1. Fr2SnSeS2 (C2/m): r2SCAN+rVV10 calculated minimum direct band gap 2.40 eV, calculated band-gap energy (incl. SOC) 2.32 eV, calculated SOC-corrected minimum direct gap 2.35 eV
2. CsLiPtBr6 (P312): HSE06 calculated minimum direct band gap 2.84 eV, calculated band-gap energy (incl. SOC) 2.69 eV, calculated SOC-corrected minimum direct gap 2.73 eV
3. K4ReO5 (I4): HSE06 calculated minimum direct band gap 2.17 eV
4. Pb2Ti3O8 (C2/m): GW (G0W0@r2SCAN) calculated minimum direct band gap 3.38 eV, VBM quasiparticle weight Z 0.76, quasiparticle renormalization factor Z at the CBM 0.73, calculated band-gap energy (incl. SOC) 3.14 eV, calculated SOC-corrected minimum direct gap 3.35 eV